Computed values

Q: What does DFT-PBEsol give for a (110)-oriented AlMn2W surface (Fm-3m) (6.2-Å-thick slab)?
A: The electron work function is 4.89 eV.

Task: estimate the SOGGA result for Hf3Zr2CN4 (R3m).
Answer: mean density of states in a window of roughly ±0.4 eV centred on EF 0.285 states/eV per atom

Q: What does PBEsol+D3(BJ) give for Zn replacing B (site 4 of 4) in B3Si (C2/m) (substituted fraction x = 1/48) (remark: doubtful: it includes the strain energy of another functional's geometry)?
A: The substitutional energy is 3.57 eV.

Q: What does hybrid DFT (HSE06) give for vanadium replacing Zr (4-fold site) in AlNi4Zr5 (P4/m) (substituted fraction x = 1/15)?
A: The mean density of states in a window of roughly ±0.4 eV centred on EF is 0.479 states/eV per atom, the DOS spin polarization near EF is 0.39 %, the net spin magnetisation per cell is 3.186 Bohr magnetons and the max. atomic spin moment ms is 2.854 Bohr magnetons.

Q: What does DFT (r2SCAN) give for Pb substituting for Si in LaRh6Si3Sb (P-6m2) (1 in 9)?
A: The length of lattice vector a is 7.265 Å, the unit-cell parameter c is 3.914 Å, the average nearest-neighbor distance at the 10-coordinate dopant site is 2.875 Å and the relative change in volume per atom is 2.660 %.

Task: estimate the DFT (r2SCAN) result for Pt replacing Pd in ZnCu6Pd (P-6m2) (substituted fraction x = 1/6).
Answer: mean density of states in a window of roughly ±0.4 eV centred on EF 0.314 states/eV per atom

Q: What does hybrid DFT (HSE06) give for famatinite Cu3SbS4 (I-42m)?
A: The mean density of states in a window of roughly ±0.4 eV centred on EF is 0.040 states/eV per atom.

Task: estimate the DFT (r2SCAN) result for GaInSrS4 (I222).
Answer: median optical transition energy 6.490 eV and SrIn2S4–SrGa2S4 mixing energy (I422 endmembers as reference) 2.866 meV/atom

Q: What does DFT-PBEsol give for a (001)-oriented In6Ni4La surface (I-42m) (14.2-Å-thick slab)?
A: The surface energy σ is 1.42 J m-2.

Task: estimate the DFT (LDA) result for Si5C3 (P3m1).
Answer: mean density of states in a window of roughly ±0.2 eV centred on EF 0.185 states/eV per atom

Task: estimate the DFT (r2SCAN) result for Zn2Cu4Y (I4/mmm).
Answer: average volume per atom 14.4 Å³/atom

Task: estimate the DFT-PBEsol result for a (100)-oriented Pd2BaSb2 surface (P4/nmm) (4.7-Å-thick slab).
Answer: mean density of states in a window of roughly ±0.2 eV centred on EF 0.585 states/eV per atom

Task: estimate the DFT (LDA) result for Pb replacing Ag in AlAgCo2 (P-6m2) (substituted fraction x = 1/9).
Answer: mean density of states in a window of roughly ±0.4 eV centred on EF 1.218 states/eV per atom, DOS spin polarization near EF -18.29 % and max. atomic spin moment ms 0.371 Bohr magnetons

Task: estimate the DFT-PBEsol result for a neutral Zn-on-Cd antisite (next to 4 Se) in CdZnSSe (P3m1) (48-atom cell, from the pure elements).
Answer: formation energy -0.36 eV

Q: What does DFT (r2SCAN) give for ordered Cd0.375Zn0.625Te (Pmm2)?
A: The length of lattice vector a is 4.445 Å, the b-axis lattice constant is 8.904 Å and the unit-cell parameter c is 12.54 Å.

Task: estimate the DFT-PBEsol result for Ga replacing Ge in Al2BaGe2 (I4/mmm) (substituted fraction x = 1/10).
Answer: mean density of states in a window of roughly ±0.4 eV centred on EF 0.295 states/eV per atom